Simulation summary

[PET-MAD-S 1.6 (machine-learned potential)] cubic Mg3CaF8 (Pm-3m) (remark: doubtful: the cell and its end members may not have kept one structure): alloy formation enthalpy from the Fm-3m parent compounds CaF2 and MgF2 = 38.08 meV per atom
[DFT-PBE] cubic MgCa3F8 (Pm-3m) (remark: doubtful: it includes the strain energy of another functional's geometry): alloy formation enthalpy from the Fm-3m parent compounds CaF2 and MgF2 = 29.07 meV per atom